1. Ti$_6$ZnSn intermetallic [P4/mmm], ε$_{biax}$ = +0.75% in the (001) plane: PBEsol+DMFT computed energy band gap 0.00 eV
2. Zr3Ti3CN2 [P31m]: HSE06 computed energy band gap 0.00 eV
3. C8H9NTe [P-1]: GW (G0W0 from r²SCAN) computed energy band gap 3.70 eV
4. rubidium magnesium antimonide RbMg$_4$Sb$_3$ [P4/mmm], -0.5% strain applied along the [001] axis: HSE06 computed energy band gap 1.34 eV
5. W3Se3S2Te [Cm], +6.75% shear strain between [100] and [010]: r²SCAN+D3(BJ) computed energy band gap 0.93 eV
6. AlAu3O6 [C2/m]: PBEsol computed energy band gap 0.94 eV
7. layered perovskite Ca$_2$Nb$_2$O$_7$ [P2$_1$]: r²SCANh computed energy band gap 4.41 eV; vs experimental value: Ca2Nb2O7 (phase not stated): band gap 4.3 eV (powder)
8. BaFeS$_2$O$_8$ [P$\bar{3}$m1], under uniaxial strain of +1.5% in the [0001] direction, other dimensions fixed: r²SCAN computed energy band gap 0.82 eV
9. Pb2CdS2Se [Imm2]: DD-r²SCANH+SOC computed energy band gap 0.88 eV
10. ordered Sn$_{0.5}$Ge$_{0.5}$SSe [Cm], (100) biaxial strain, ε$_∥$ = +2%, ε$_⊥$ = 0: HSE06+D3 computed energy band gap 1.29 eV
11. Ba4SiI4 [C2/m]: HSE06 computed energy band gap 0.80 eV
12. chromium tin sulfide Cr$_4$SnS$_8$ [F$\bar{4}$3m], noncollinear tetrahedral spin configuration: HSEsol computed energy band gap 0.61 eV
13. Ta$_2$Cd intermetallic [I4/mmm]: PBEsol+SOC computed energy band gap 0.00 eV
14. Cd4S3Te [Cmmm]: MGGAC computed energy band gap 0.00 eV
15. SnReTe4 [C2/m]: HSE06 computed energy band gap 0.00 eV
16. ZrNi3Si2 [C2/m]: PBEsol computed energy band gap 0.00 eV
17. HfTiS2Se2 [P-3m1], +0.5% biaxial strain in the (0001) plane: HSE06+D3(BJ) (remark: doubtful) computed energy band gap 0.33 eV
18. hafnium rhodium indium silicide HfRh$_4$In$_2$Si [P4/mmm]: rev-vdW-DF2 computed energy band gap 0.00 eV
19. ordered Li$_2$Si$_{0.5}$Ge$_{0.5}$S$_3$ [Cm], ε$_{biax}$ = -1.5% in the (001) plane: SOGGA computed energy band gap 1.30 eV
20. Cd$_2$SnS$_2$Te [P3m1]: LDA computed energy band gap 0.00 eV
21. AuAgCu$_6$In$_4$ intermetallic [P3m1]: PBEsol computed energy band gap 0.00 eV
22. In$_4$B$_2$As$_5$Sb [P3m1]: rSCAN computed energy band gap 0.00 eV
23. zirconium tantalum carbide Zr$_3$TaC$_2$ [Pm]: HSE06 computed energy band gap 0.00 eV
24. ordered Hg$_{0.375}$Zn$_{0.625}$S$_{0.875}$Se$_{0.125}$ [P3m1]: PBE0@PBE computed energy band gap 1.89 eV